HfZr2O5Te in #59 by r2SCAN+rVV10 => net moment 0.00 μB per atom